DFT results

Calculations on V_{O}⁰ (site 1 of 3) in NaMnSi2O6 pyroxene (40-atom cell) with DFT-HSE06 yield a mean outward shift of the defect site's first shell of neighbours of -0.013 Å and a largest shift of a host atom of 0.156 Å. With PET-OMat-S (machine-learned potential), we obtain for W_{i}⁰ in orthorhombic Zr3WN6 (Cmc21, #36) (40-atom cell, from the pure elements) a formation energy of 3.9 eV. With DFT-r2SCAN, we obtain for Va_{V}⁰ (site 1 of 2) in orthorhombic HfV6Ga6 (Immm, #71) (26-atom cell) a mean outward shift of the defect site's first shell of neighbours of -0.010 Å and a largest shift of a host atom of 0.057 Å. Calculations on V_{Ge}⁰ in CrCo2Ge Heusler alloy (32-atom cell) with DFT-r2SCAN yield a mean outward shift of the defect site's first shell of neighbours of -0.041 Å and a largest shift of a host atom of 0.041 Å. Calculations on Ga_{Pd}⁰ in hexagonal MgPdGa (P-6m2, #187) (36-atom cell) with DFT-PBEsol yield a density of states within about 0.4 eV of the Fermi level of 0.325 states/eV per atom. Calculations on a (101)-oriented surface of tetragonal CaPd2Au4 (I4/mmm, #139) (8.4 Å film) with DFT-HSE06 (remark: doubtful: it includes the strain energy of another functional's geometry) yield a surface energy of 1.0 J/m2. Calculations on Sn substituting for Mg in MgC2 (P42/mnm) (1 in 8) with RS-DDH yield a theoretical gap between filled and empty levels of 2.039 eV. With DFT-HSE06, we obtain for the (100) surface of Li2HgSiSe4 (I-42m) (11.4 Å film) a surface energy of 0.4 J/m2. With DFT-PBEsol, we obtain for V_{Y}⁰ in trigonal Y3NiIn5 (P31m, #157) (27-atom cell) a density of states within about 0.4 eV of the Fermi level of 0.485 states/eV per atom. Calculations on Au3Mg4 (Fmmm) with DFT-HSE06 yield a density of states within about 0.4 eV of the Fermi level of 0.278 states/eV per atom. Calculations on As_{Sn} (site 2 of 2) in orthorhombic Cu5AuSn2 (Amm2, #38) (25% As) with DFT-r2SCAN (remark: doubtful) yield a lattice constant c of 9.677 Å. With DFT-HSE06, we obtain for Mo2Ir3B5 (Imm2) a density of states within about 0.4 eV of the Fermi level of 0.254 states/eV per atom. With DFT-r2SCAN, we obtain for La2Y2Sb3Bi (I4/mmm) a density of 6.456 g/cm³, a mean distance to the nearest neighbour of 3.194 Å, a lattice constant a of 6.428 Å, a lattice constant c of 12.82 Å, a mean distance from La to its 6 nearest neighbours of 3.211 Å and a mean distance from Y to its 6 nearest neighbours of 3.211 Å. With PET-OMAD-S (machine-learned potential), we obtain for trigonal LaAu2AgAl2 (P-3m1, #164) a lowest optical phonon at the zone centre (negative if imaginary) of 63.85 cm⁻¹. Calculations on MgCo2P2 (Fmmm) with PBEsol+DMFT yield a largest lasting moment of a d shell in the paramagnet of 0.154 μB, a largest instantaneous moment of a d shell of 1.336 μB and a mass enhancement of the quasiparticles of 1.311. Calculations on a (010)-oriented surface of orthorhombic Sc3Mn2PdGe3 (Amm2, #38) (22.5 Å film) with DFT-PBEsol (remark: not the ground state) yield a surface energy of 2.1 J/m2. With r2SCAN+SOC, we obtain for W_{Co} in CsCl-type cobalt monosilicide (Pm-3m, #221) (12.5% W) a density of states within about 0.4 eV of the Fermi level of 0.312 states/eV per atom, a net spin moment of the cell of 5.076 μB, a largest spin moment on one atom of 0.967 μB and a largest orbital moment on one atom, in size of 0.022 μB. With rMS-RPBEl, we obtain for trigonal Ti2AgAl3 (P3m1, #156) (remark: doubtful: it includes the strain energy of another functional's geometry) a formation energy of -0.1 eV/atom. Calculations on a (11-20)-oriented surface of hexagonal TaW2MoP4 (P-6m2, #187) (4.8 Å film) with HISS yield a theoretical band gap of 0.0 eV. Calculations on a (110)-oriented surface of tetragonal Pb3Sn2S3Se2 (I4mm, #107) (8.9 Å film) with DFT-HSE06 yield a surface energy of 0.2 J/m2. Calculations on a sheet of InSbS3 (C2/m) (1 layer) with rVV10 yield a hole mass (harmonic mean over directions) of 0.858 m_e. Calculations on V_{Si}⁰ (site 1 of 4) in trigonal PbSi2C3 (P3m1, #156) (36-atom cell, from the pure elements) with vdW-DF-C09 (remark: doubtful: it includes the strain energy of another functional's geometry) yield a formation energy of 1.9 eV. Calculations on Ga_{Sn} (site 3 of 3) in monoclinic ordered SnSSe0.75Te0.25 (Cm, #8) (1 in 8) with DFT-HSE06 (remark: doubtful: it includes the strain energy of another functional's geometry) yield a substitution energy of 0.5 eV. Calculations on Ba_{Y} in tetragonal YAgSe2 (P-421m, #113) (12.5% Ba) with DFT-HSE06 yield a theoretical widest gap near the Fermi level of 1.801 eV and a theoretical gap between filled and empty levels of 0.000 eV.